Simulation summary

| formula | space group | case | method | result |
|---|---|---|---|---|
| BiBaBS4 | C2/m, monoclinic | (101)-oriented surface | r2SCAN+rVV10 | specific surface energy 0.38 J m⁻² |
| CuBiP2Se6 | R-3, rhombohedral | - | DD-r2SCANH with spin-orbit coupling | minimum direct energy gap less the fundamental gap with the dielectric-dependent hybrid DD-r²SCANH 0.21 eV |
| GdNa2KBr6 | R3, rhombohedral | - | r2SCAN+rVV10 | V/N 32.4 A^3/atom |
| Sn7Pb | P-43m, cubic | (210)-oriented surface | r2SCAN | specific surface energy 0.63 J m⁻² |
| La2In3Sn3 | Pmmm | (011) surface | r2SCAN | specific surface energy 0.75 J m⁻² |
| Sc7CoCl12 | R-3, rhombohedral | - | r2SCAN+rVV10 | bulk elastic modulus 31 GPa |
| AgTaWO6 | Ima2 | - | r2SCAN | magnetic moment 0.00 μ_B/atom |
| Al2Si2O7 | C2/m | - | r2SCAN | bulk elastic modulus 195 GPa |
| CuBaSb | P6_3/mmc, hexagonal | - | r2SCAN | formation energy per atom -0.84 eV atom⁻¹ |
| As4Se3 (tetraarsenic triselenide) | Pnma, orthorhombic | (001)-oriented surface | r2SCAN+rVV10 | specific surface energy 0.21 J m⁻² |
| PdNb2Te6 | P-31m, trigonal | without spin polarization | r2SCAN+rVV10 | formation energy per atom -0.34 eV atom⁻¹ |
| HfSeS | P3m1, trigonal | (10-13)-oriented surface | r2SCAN+rVV10 | specific surface energy 0.54 J m⁻² |
| ZnCoHf | Cmcm, orthorhombic | (130)-oriented surface | r2SCAN | hydrogen adsorption energy calculated with the r²SCAN functional -0.96 eV; r2SCAN Ead(OH) -1.883 eV; r2SCAN adsorption energy of H relative to that of OH 0.92 eV |
| Pb3CuGe5O14 | C2/c | neutral O vacancy, O-rich | r2SCAN | E_f 2.93 eV |
| bunsenite (nickelous oxide) | - | - | r2SCAN | magnetic moment 0.00 μ_B/atom |
| ZnAl2Te4 | I-4 | - | HSE06 | theoretical band gap 2.45 eV |
| Sr3Al2O6 (tristrontium aluminate) | I4/mmm, tetragonal | - | the study of doping limits (r2SCAN, against HSE06's band edges) | upper limit of the Fermi level under n-type doping, measured down from the CBM 0.621 eV; p-type pinning energy relative to the VBM 0.41 eV |
| Ag4BaTe3 | P4/mmm, tetragonal | - | r2SCAN+rVV10 | magnetic moment 0.00 μ_B/atom |
| LiAsF6 (lithium hexafluoroarsenate(V)) | R-3, rhombohedral | - | r2SCAN+rVV10 | bulk elastic modulus 29 GPa |
| YSGG (yttrium scandium gallium garnet) | - | - | r2SCAN | bulk elastic modulus 164 GPa |
| GaTi5Sb2 | I4/mcm, tetragonal | (112)-oriented surface | r2SCAN | work function Φ 3.75 eV |
| YSeCl | Pmmn, orthorhombic | - | an optimally tuned hybrid (PBE-based) | tuned fraction of short-range exact exchange 35.0 %; spread Ω of the Wannier function used in the optimal tuning 2.54 Å² |
| ZnGeAsP | I2_12_12_1, orthorhombic | - | HSE06 | magnetic moment 0.00 μ_B/atom |
| kagome iron monostannide | P6/mmm, hexagonal | (0001)-oriented surface | RPBE | RPBE adsorption energy of O -0.14 eV; energy of adsorption of CO (GGA-RPBE) -1.39 eV; RPBE-calculated ΔE_ads(O) − ΔE_ads(CO) 1.25 eV |